First-principles data

Within r²SCAN, cubic WV3 (Fm-3m) is found to have a states at the Fermi level of 1.20 per eV per atom.
tetragonal AlMnFe2 (P4/mmm) was studied in r²SCAN, where its field gradient Vzz (Al) equals -0.17 ×10²¹ V/m², its field gradient's asymmetry (Al) equals 0.00, its quadrupole coupling size (Al) equals 0.588 MHz and its highest NQR line (Al) equals 0.177 MHz.
trigonal VZnAsO6 (P-31c) was studied in r²SCAN, where its hole mass (in the ab plane) equals 3.9 m_e and its hole mass (along c) equals 1.2 m_e.
Cs2RbMn3Cl9 (R-3m) was studied in r²SCAN+U+rVV10 shifted to the HSE06 gap, where its refractive index at 589 nm (across c) equals 1.76 and its refractive index at 589 nm (along c) equals 1.78.
monoclinic In2ZnLa8 (C2/m) was studied in r²SCAN, where its mean Bader charge (La) equals 0.65 e, its mean Bader charge (Zn) equals -1.68 e and its mean Bader charge (In) equals -1.77 e.
rhombohedral HgK2Rb2As2 (R-3m) was studied in r²SCAN+rVV10, where its electrons per atom (filled shells, Rb 4p) equals 6.0, its band centre from the valence band top (filled shells, Rb 4p) equals -11.82 eV, its electrons per atom (filled shells, K 3p) equals 6.0, its band centre from the valence band top (filled shells, K 3p) equals -14.72 eV, its electrons per atom (filled shells, Hg 5d) equals 9.9 and its band centre from the valence band top (filled shells, Hg 5d) equals -7.06 eV.
Within r²SCAN+rVV10, monoclinic UY2Sr3P6 (C2/m) is found to have an electron density of states mass of 9.0 m_e, an effective density of conduction states at 300 K of 6.8e+20 per cm³, a distance to the next conduction band of 0.15 eV, a hole mass of 1.4 m_e, a hole density of states mass of 3.6 m_e and an effective density of valence states at 300 K of 1.7e+20 per cm³.
Within r²SCAN+rVV10, monoclinic TaOBr2Cl (C2/m) is found to have a mean Bader basin volume (Ta) of 10.9 Å³, a mean Bader basin volume (O) of 14.4 Å³, a mean Bader basin volume (Br) of 33.9 Å³ and a mean Bader basin volume (Cl) of 30.2 Å³.